When rhombohedral ordered Sc$_{0.4}$In$_{0.4}$Al$_{0.2}$N (No. 160) is calculated with PET-OMAD-S+D3(BJ) (machine-learned potential), the elastic stiffness coefficient c$_{44}$ is 101.5 GPa, the VRH Poisson's ratio is 0.266, the v$_L$ (polycrystal) is 7.629 km/s, the shear sound speed (polycrystalline) is 4.306 km/s and the Debye temperature from elastic constants is 643.4 K.

We ran PET-OMAD-S (machine-learned potential) on hexagonal Mg$_3$Ir$_2$RhSn$_3$ (No. 189) and found that its elastic stiffness coefficient c$_{44}$ is 63.86 GPa, its VRH Poisson's ratio is 0.307, its v$_L$ (polycrystal) is 4.448 km/s, its shear sound speed (polycrystalline) is 2.348 km/s and its Debye temperature from elastic constants is 300.9 K.

When Cu2InAlTe4 (I-42m) is calculated with PET-OMAD-S+D3(BJ) (machine-learned potential), the elastic stiffness coefficient c$_{44}$ is 28.35 GPa, the VRH Poisson's ratio is 0.345, the v$_L$ (polycrystal) is 3.782 km/s, the shear sound speed (polycrystalline) is 1.837 km/s and the Debye temperature from elastic constants is 204.2 K.

We ran MACE-MPA-0+D3(BJ) (machine-learned potential) on tetragonal ordered K$_2$Sr$_2$As$_{0.5}$P$_{0.5}$Bi (No. 107) and found that its elastic stiffness coefficient c$_{44}$ is 4.22 GPa, its VRH Poisson's ratio is 0.319, its v$_L$ (polycrystal) is 2.775 km/s, its shear sound speed (polycrystalline) is 1.431 km/s and its Debye temperature from elastic constants is 141.7 K.

When tetragonal Cs₂Te₄TiZn (I4̄2m, No. 121) is calculated with PET-OMat-S (machine-learned potential), the elastic stiffness coefficient c$_{44}$ is 5.77 GPa, the VRH Poisson's ratio is 0.306, the v$_L$ (polycrystal) is 2.232 km/s, the shear sound speed (polycrystalline) is 1.180 km/s and the Debye temperature from elastic constants is 115.9 K.

We ran PBEsol on SrVZnF6 (P312) and found that its elastic stiffness coefficient c$_{44}$ is 33.56 GPa, its highest spin magnetic moment among all atomic sites is 2.353 μB, its VRH Poisson's ratio is 0.362, its v$_L$ (polycrystal) is 4.963 km/s, its shear sound speed (polycrystalline) is 2.311 km/s and its Debye temperature from elastic constants is 319.0 K.

We ran PET-MAD-S 1.6+D3(BJ) (machine-learned potential) on tetragonal yttrium niobate (YNbO$_4$) (No. 141) and found that its elastic stiffness coefficient c$_{44}$ is 34.99 GPa, its VRH Poisson's ratio is 0.346, its v$_L$ (polycrystal) is 6.449 km/s, its shear sound speed (polycrystalline) is 3.127 km/s and its Debye temperature from elastic constants is 429.7 K.

When rhombohedral FrRb$_2$Ag$_3$Sb$_2$ (No. 166) is calculated with PET-MAD-S 1.6 (machine-learned potential), the elastic stiffness coefficient c$_{44}$ is 12.14 GPa, the VRH Poisson's ratio is 0.303, the v$_L$ (polycrystal) is 2.338 km/s, the shear sound speed (polycrystalline) is 1.244 km/s and the Debye temperature from elastic constants is 125.7 K.

We ran MACE-MPA-0 (machine-learned potential) on tetragonal Pt$_2$AuZn$_3$ (No. 123) and found that its elastic stiffness coefficient c$_{44}$ is 52.73 GPa, its VRH Poisson's ratio is 0.359, its v$_L$ (polycrystal) is 3.800 km/s, its shear sound speed (polycrystalline) is 1.781 km/s and its Debye temperature from elastic constants is 241.6 K.

We ran PET-MAD-S 1.6+D3(BJ) (machine-learned potential) on trigonal ordered Mg$_{0.25}$Cd$_{0.5}$Hg$_{0.25}$S (No. 156) and found that its elastic stiffness coefficient c$_{44}$ is 12.77 GPa, its VRH Poisson's ratio is 0.387, its v$_L$ (polycrystal) is 4.050 km/s, its shear sound speed (polycrystalline) is 1.741 km/s and its Debye temperature from elastic constants is 201.6 K.

When rhombohedral ordered Cd$_{0.2}$Hg$_{0.4}$Zn$_{0.4}$S (No. 160) is calculated with Stillinger-Weber (force field), the elastic stiffness coefficient c$_{44}$ is 26.48 GPa, the VRH Poisson's ratio is 0.328, the v$_L$ (polycrystal) is 4.575 km/s, the shear sound speed (polycrystalline) is 2.315 km/s and the Debye temperature from elastic constants is 272.5 K.

We ran PET-OMat-S (machine-learned potential) on tetragonal BaMg$_2$Au$_2$ (No. 139) and found that its elastic stiffness coefficient c$_{44}$ is 20.85 GPa, its VRH Poisson's ratio is 0.333, its v$_L$ (polycrystal) is 2.953 km/s, its shear sound speed (polycrystalline) is 1.477 km/s and its Debye temperature from elastic constants is 166.7 K.

When rhombohedral ZnHfAs$_2$ (No. 166) is calculated with SevenNet-l3i5 (machine-learned potential), the elastic stiffness coefficient c$_{44}$ is 6.32 GPa, the VRH Poisson's ratio is 0.419, the v$_L$ (polycrystal) is 3.588 km/s, the shear sound speed (polycrystalline) is 1.338 km/s and the Debye temperature from elastic constants is 167.9 K.

We ran PET-OMat-S+D3(BJ) (machine-learned potential) on rhombohedral MgZnAsI (No. 166) and found that its elastic stiffness coefficient c$_{44}$ is 6.13 GPa and its VRH Poisson's ratio is 0.282.

We ran SevenNet-l3i5+D3(BJ) (machine-learned potential) on rhombohedral KMg$_2$BO$_3$Cl$_2$ (No. 155) and found that its elastic stiffness coefficient c$_{44}$ is 5.55 GPa, its largest normal-mode wavenumber at the simulation cell's Brillouin-zone center is 1228 1/cm, its VRH Poisson's ratio is 0.305, its v$_L$ (polycrystal) is 4.802 km/s, its shear sound speed (polycrystalline) is 2.542 km/s and its Debye temperature from elastic constants is 305.7 K.

When CuAlSn (F-43m) is calculated with PBEsol, the elastic stiffness coefficient c$_{44}$ is 33.56 GPa, the direction-averaged ω$_p$ is 6.905 eV, the (ρλ)_avg over directions is 11.36 10⁻¹⁶ Ω m², the VRH Poisson's ratio is 0.335, the v$_L$ (polycrystal) is 4.527 km/s and the shear sound speed (polycrystalline) is 2.257 km/s.